A Ga atom (bonded to 5 O; to 4 O without the defect; 3.99 Å from the defect) at interstitial H (charge -1; as H on metal; nearest metals In at 1.9 Å, Zn at 1.9 Å, Zn at 2.5 Å, In at 3.2 Å and In at 3.3 Å) in a-InGaZnO4 model prepared by cooling at 3 K/ps was studied in HSE06 on r2SCAN geometries (remark: such values missed their lab check; a learned potential made the glass; usually not the lowest form at this charge; includes a lasting rearrangement of the glass), where its gallium-71 quadrupolar coupling C_Q equals 10.9 MHz.